First-principles data

| crystal | symmetry | experiment | method | result |
|---|---|---|---|---|
| Sr2CuO2I2 | I4/mmm | - | r²SCAN+U+rVV10 | Cu-site μ_spin magnitude (incl. SOC) 0.58 μ_B |
| Ba2PtRhO6 | C2/m | - | DFT-r2SCAN | Ba-5d N(E_F) per eV per Ba atom 0.045; Pt-5d N(E_F) per eV per Pt atom 0.39; Rh-4d N(E_F) per eV per Rh atom 1.32; O-2p N(E_F) per eV per O atom 0.25 |
| C14 CaAl2 | P63/mmc | - | DFT-r2SCAN | electric field gradient (EFG) V_zz at calcium nuclei 0.09 ×10²¹ V/m²; Ca quadrupolar asymmetry parameter η_Q 0.00; abs(C_Q) for Ca 0.089 MHz; highest pure quadrupole resonance frequency of calcium 0.019 MHz |
| CaICl | C2/m | - | r²SCAN+rVV10 shifted to the HSE06 gap | index of refraction at 589 nm approximately perpendicular to the bc-plane 1.84; n(589 nm) at 9° from c 1.85; refractive index along the b axis at 589 nm 1.86 |
| KGaI4 | P21/c | - | r²SCAN+rVV10 | calculated minimum direct band gap 2.99 eV; calculated band gap with SOC 2.72 eV |
| Al2Se3 (aluminum selenide) | P21/c | Al2Se3 (phase not stated): formation enthalpy = -129 kcal/mol (298 K) | r²SCAN+rVV10 | formation energy -1.0 eV/atom |
| K3ErCl6 | P21/c | - | r²SCAN+rVV10 shifted to the HSE06 gap | long-wavelength refractive index 1.64; electronic part of the relative permittivity (ε_el) 2.70; n(589 nm) 1.66; long-wavelength Δn 0.008; 589 nm birefringence 0.008; V-number 45 |
| Zr4GaGe | I422 | - | DFT-r2SCAN | average QTAIM atomic volume of Zr 19.1 Å^3; average QTAIM atomic volume of Ga 21.6 Å^3; average QTAIM atomic volume of Ge 23.3 Å^3 |